DFT results

- cation-deficient rocksalt ZnO with 2.08% Ti and 2.08% compensating vacancies on the cation sublattice, stress-free, one quasi-random Zn46TiO48 cell: DFT-LDA (remark: the same calculation in HSE06 missed its lab check) calculated band gap (counting any defect levels) 1.15 eV